First-principles data

crystal  symmetry  method  nearest-neighbour Pd–O distance [Å]  nearest-neighbour Ca–O distance [Å]
CaPdO₃  Imma, no. 74  r2SCAN  2.00  2.26